Computed values

Compound, Space group, Case, Theory, Result
Co4PdNi3, C2/m, "(010) surface, 3.8 Å film", r²SCAN, nearest-neighbor distance averaged over all atoms 2.341 Å; film thickness t from the outermost nuclear positions 2.720 Å; minimum nearest-neighbour distance 2.222 Å
tetragonal Cs2TeCl4Br2, I4/mmm, "(100) facet, 15.1 Å slab", HSE, nearest-neighbor distance averaged over all atoms 2.836 Å; film thickness t from the outermost nuclear positions 15.11 Å; minimum nearest-neighbour distance 2.494 Å
PdAuBi4, P21/c, "(010) surface, 10.2 Å film", r²SCAN, nearest-neighbor distance averaged over all atoms 2.745 Å; film thickness t from the outermost nuclear positions 8.202 Å; minimum nearest-neighbour distance 2.714 Å
ScMoO2, R-3m, "(11-20) surface, 9.1 Å film", r²SCAN, nearest-neighbor distance averaged over all atoms 2.047 Å; film thickness t from the outermost nuclear positions 7.756 Å; minimum nearest-neighbour distance 2.007 Å
Au2AgZn, -, "(110) film, thickness of about 10 Å, with substitution of the outermost Ag by Cu", GGA-PBEsol, nearest-neighbor distance averaged over all atoms 2.653 Å; thickness d from the bottommost to the topmost atom 8.769 Å; substituent–host NN distance in the slab 2.634 Å
TiAu2Al, -, "(110) film, thickness of about 9 Å, with substitution of the outermost Al by Tl", GGA-PBEsol, nearest-neighbor distance averaged over all atoms 2.703 Å; thickness d from the bottommost to the topmost atom 8.135 Å; substituent–host NN distance in the slab 3.006 Å
monoclinic HgZn2S3, P21, "(110) facet, 11.4 Å slab", HSE, nearest-neighbor distance averaged over all atoms 2.330 Å; film thickness t from the outermost nuclear positions 10.83 Å; minimum nearest-neighbour distance 2.232 Å
orthorhombic LaInOSe2, Aem2, "(110) facet, 10.6 Å slab", HSE, nearest-neighbor distance averaged over all atoms 2.427 Å; film thickness t from the outermost nuclear positions 11.05 Å; minimum nearest-neighbour distance 2.164 Å
CrB-type tungsten monoboride, -, "(100) facet, 4.7 Å slab", r²SCAN, nearest-neighbor distance averaged over all atoms 2.042 Å; film thickness t from the outermost nuclear positions 3.054 Å; minimum nearest-neighbour distance 1.811 Å
RbKCd2As2, P-3m1, "(11-20) surface, 9.0 Å film", HSE, nearest-neighbor distance averaged over all atoms 2.828 Å; film thickness t from the outermost nuclear positions 7.484 Å; minimum nearest-neighbour distance 2.481 Å
tetragonal Ti4VGe3, I4/mcm, "(101) facet, 8.8 Å slab", r²SCAN, nearest-neighbor distance averaged over all atoms 2.554 Å; film thickness t from the outermost nuclear positions 7.717 Å; minimum nearest-neighbour distance 2.377 Å
TiPt2, -, "(010) film, about 8 Å thick, with Ni for the outermost Pt", GGA-PBEsol, nearest-neighbor distance averaged over all atoms 2.466 Å; thickness d from the bottommost to the topmost atom 5.202 Å; substituent–host NN distance in the slab 2.446 Å
Ba2Pd6GeAs, R-3m, "(11-20) surface, 13.3 Å film", r²SCAN, nearest-neighbor distance averaged over all atoms 2.606 Å; film thickness t from the outermost nuclear positions 12.48 Å; minimum nearest-neighbour distance 2.440 Å
SrAu2Zn2, I4/mmm, "(100) surface, 4.2 Å film", r²SCAN, nearest-neighbor distance averaged over all atoms 2.698 Å; film thickness t from the outermost nuclear positions 2.122 Å; minimum nearest-neighbour distance 2.585 Å
monoclinic Ba6PtS5, C2/m, "(010) facet, 20.1 Å slab", HSE, nearest-neighbor distance averaged over all atoms 3.116 Å; film thickness t from the outermost nuclear positions 17.89 Å; minimum nearest-neighbour distance 3.042 Å
tetragonal tungsten hemiboride, I4/mcm, "(101) facet, 3.6 Å slab", r²SCAN, nearest-neighbor distance averaged over all atoms 2.181 Å; film thickness t from the outermost nuclear positions 2.107 Å; minimum nearest-neighbour distance 1.976 Å